Computed values

RhCu2In (space group #123) was studied in LDA (remark: without LO-TO splitting), where its highest-frequency Γ mode without LO–TO splitting equals 238 cm⁻¹.
Within LDA, Cs2Sn2O3 (space group #166) (remark: without LO-TO splitting) is found to have a highest-frequency Γ mode without LO–TO splitting of 672 cm⁻¹.
Within r2SCAN, CdHg3Te4 (space group I-42m) (at 3 GPa) (remark: without LO-TO splitting) is found to have a highest-frequency Γ mode without LO–TO splitting of 165 cm⁻¹.
Within HSE06, AgBiF4 (space group #141) (biaxially strained by +1.6% in the (001) plane) (remark: without LO-TO splitting) is found to have a highest-frequency Γ mode without LO–TO splitting of 415 cm⁻¹.